{"formula": "gas-phase reaction RuCl4 → RuCl3 + Cl", "xc": "r2SCAN-D4//PBE0-D3(BJ)", "remark": "not checked against measurements; a ground state's spin is unsure", "enthalpy of reaction at 298 K [kJ mol⁻¹]": 254.3}
{"formula": "Al0.67Sc0.33N (wurtzite), La content 16.7% of cation sites", "case": "zero stress, one Al24Sc16La8N48 special quasirandom structure (SQS), single-domain", "xc": "DFT (PBEsol)", "remark": "the same calculation in r2SCAN+rVV10 missed its lab check", "d33 [pm/V]": 27.8, "d31 [pm/V]": -12.0, "d15 [pm/V]": -7.6, "thin-film piezoelectric coefficient d33,f along c, substrate-clamped [pm/V]": 12.61}
{"formula": "HCOOH(ads) → CHOH(ads) + O(ads) on Rh(111) at a CO precoverage of 9.9 nm⁻²", "case": "surface cell area 1.01 nm²", "xc": "RPBE//rev-vdW-DF2", "remark": "the barrier may be too high, as the path starts above the reactants' lowest state; the reactant is unbound in this method, so this means little", "barrier height from the adsorbed reactant to the transition state [eV]": 2.38}
{"formula": "aqueous cleavage of the Si-O bond of Si((CH2)3NH2)(OH)2-OSiH3 (a cluster model of a low-k film or a silane's monolayer) by HF", "case": "associative attack at 1 molar etchant, with 3 more water molecules included explicitly", "xc": "PBE0-D3(BJ)/SMD//B3LYP-D4", "remark": "this method missed its lab check", "Gibbs free energy of activation ΔG‡ at 25 °C for the greatest climb from the reactants or any previously reached minimum [kJ mol⁻¹]": 58.0, "common logarithm of the transition-state theory (TST) rate per bond per second in 1 molar etchant at 25 °C": 2.6}
{"formula": "gas-phase protolysis Pt(CH3)3Cp + HCl → Pt(CH3)2CpCl + CH4", "xc": "PW6B95-D3(BJ)//ωB97X-D3(BJ)", "remark": "the same calculation in ωB97M-V missed its lab check on transition metals' reaction enthalpies", "ΔH_rxn at 298 K [kJ mol⁻¹]": -76.9}
{"formula": "bare, unpassivated (001) surface of the monoclinic polymorph of HfO2", "case": "surface O atom (bonded to 2 Hf, and to Ti of the adsorbate; 0.3 Å above the adsorbate-free surface's top heavy atom; one of 2 alike) beside reacted TiCl4 (split into Cl3Ti (on Hf and O) and Cl (on Hf)), adsorbate coverage of 0.95 per nm²", "xc": "r2SCAN+rVV10", "remark": "the surface is metastable, as it has a lower form; other products may be lower", "minimum bond distance r_min(O–Hf) [Å]": 2.06, "maximum O–Hf bond length [Å]": 2.24, "length of the O-Ti bond to the adsorbed species [Å]": 1.82}
{"formula": "Ga(CH3O3S)(H2O)5²⁺ (aq)", "case": "octahedral, singlet, ligand bound by 1 sulfuryl O; ligand, in any protonation state: methanesulfonate", "xc": "ωB97M-V/SMD//B3LYP-D4 with 12 explicit outer waters", "total intrinsic atomic orbital (IAO) charge on the outer waters [e]": 0.79}
{"formula": "α-quartz SiO2", "sg": "P3221", "case": "interstitial C, charge +1, spin 1/2, about C1 symmetry, nucleus: O with 2 Si at 1.58 to 1.64 Å, 3.03 Å from the atom with the most spin", "xc": "hybrid DFT (HSE06)", "remark": "a lower, rearranged state exists", "principal component of A(¹⁷O) with the smallest absolute value [MHz]": -5.83, "¹⁷O principal hyperfine coupling constant (middle by magnitude) [MHz]": -5.90, "¹⁷O principal hyperfine coupling constant (largest in magnitude) [MHz]": -18.5, "core-polarization contribution to the ¹⁷O isotropic hyperfine coupling constant [MHz]": 3.02}
{"formula": "V_O with 2 N substituted for 2 adjacent O near the amorphous SiO2/amorphous InGaZnO4 interface (model 2)", "case": "at a depth of 1.2 Å in amorphous InGaZnO4 from interface 1", "xc": "DFT (r2SCAN)", "remark": "one site in one model; the defect moves or rebonds away from this site; a nearby site is lower; a lower structure may be missing; includes a wider rearrangement of the stack; not checked against measurements", "reaction energy of passivation referenced to N2 and O2 molecules (exothermic < 0), Fermi level at amorphous InGaZnO4 mid-gap [eV]": 6.99}
{"formula": "Al/Cu-terminated C2/m CuAl(100) with a flat, clean surface", "case": "primitive surface cell, cell with β = 125°", "xc": "DFT (r2SCAN)", "remark": "not checked against measurements", "fraction of electron reflection that is interband": 0.24}
{"formula": "gaseous PbF3", "case": "name: lead trifluoride", "xc": "ωB97M-V//ωB97X-D3(BJ)", "cation relaxation energy (E_relaxed − E_neutral geometry) [eV]": -0.97, "ΔE_relax (anion, neutral geometry → anion geometry) [eV]": -0.53}
{"formula": "a-GaZnO (Ga:Zn = 1:1)", "case": "O atom (bonded to 4 Ga; 3.07 Å from the defect) at an O vacancy (charge 0; the missing O was bonded to 1 Ga and 2 Zn; nearest metals Ga at 1.4 Å, Zn at 1.6 Å, Zn at 2.2 Å, Ga at 3.1 Å and Ga at 3.5 Å)", "xc": "DFT (r2SCAN)", "remark": "not checked against measurements; a learned potential made the glass; with the core hole its sign may differ", "initial-state contribution to the O 1s binding energy shift from the average over O atoms in the defect-free film [eV]": 0.29, "ΔEB(O 1s, initial state) with respect to the same site in the defect-free cell [eV]": -0.22}
{"formula": "Ag (111) surface, no adsorbates", "case": "etch step HBr(g) → Br (on 3 Ag) + H (on 3 Ag) (HBr breaking its H-Br bond), 1.15 nm² surface cell", "xc": "rev-vdW-DF2//r2SCAN+rVV10", "remark": "not checked against measurements", "intrinsic barrier from the adsorbed state [eV]": 0.22, "energy of the transition state relative to the isolated reactants [eV]": 0.01, "barrier height for the reverse reaction [eV]": 0.93, "maximum energy climb along the reaction path, from any state to a later one [eV]": 0.22}
{"formula": "amorphous InGaZnO4 of low density (5.53 g/cm³)", "case": "Ga atom (neighbours O at 1.86, 1.91, 2.02 and 2.05 Å; H at 1.72 Å; nearest metal Zn at 2.63 Å; 1.72 Å from the defect) at an O vacancy holding one H (charge +1; as H on metal; the missing O was bonded to 1 Ga and 3 Zn; nearest metals Ga at 1.9 Å, Zn at 2.1 Å, Zn at 2.7 Å, Zn at 3.3 Å and Zn at 3.4 Å)", "xc": "LAK on r2SCAN geometries", "remark": "such values missed their lab check; a learned potential made the glass", "nuclear quadrupole coupling constant C_Q of ⁷¹Ga [MHz]": -20.5, "quadrupolar asymmetry": 0.36}
{"formula": "excess chlorine atom in a-Ta4N5", "case": "avg. across cells", "xc": "DFT (r2SCAN)", "remark": "not checked against measurements; a most stable site has a host atom moved to another place, and a lower one may have been missed; the glass itself settled at a site, which makes this unsure; a learned potential made the glass", "zero-point correction to the solution energy at the most stable site (from Cl2 gas) [eV]": 0.04}
{"formula": "4H-carborundum", "case": "Hf_{C}, site 2b, first coordination shell 4 × Si, average site–Si distance 1.88 Å", "xc": "r2SCAN with HSE06 band edges", "max. stable charge state q [e]": 3, "lowest stable net charge [e]": -1}